Formula, Symmetry, Method, Result, lab value
hafnium(IV) bromide, P2/c, HSEsol, theoretical smallest valence-to-conduction band separation at the same k-point 4.44 eV; volumetric mass density 4.71 g/cm3, "HfBr4 (cubic, Pa-3): density = 4.9 g/cm³"
barium zinc phosphide (BaZn2P2), Pnma, DFT (PBE), theoretical smallest valence-to-conduction band separation at the same k-point 0.43 eV, -
g-C3N4, P-6m2, HSE06 hybrid DFT, theoretical smallest valence-to-conduction band separation at the same k-point 2.97 eV, -
potassium beryllium hydride (K3BeH5), P63mc, r²SCAN+rVV10, theoretical smallest valence-to-conduction band separation at the same k-point 3.88 eV, -
Al2PbAs2S, P63mc, HSE06 hybrid DFT, theoretical smallest valence-to-conduction band separation at the same k-point 1.93 eV, -
PtBrCl, Cm, HSE06 hybrid DFT, theoretical smallest valence-to-conduction band separation at the same k-point 2.62 eV, -
cesium lanthanum selenide (CsLaSe2), R-3m, HSE06 hybrid DFT, theoretical smallest valence-to-conduction band separation at the same k-point 3.24 eV, -
magnesium nickel oxide (MgNi2O4), Imma, r2SCAN meta-GGA, theoretical smallest valence-to-conduction band separation at the same k-point 0.91 eV, -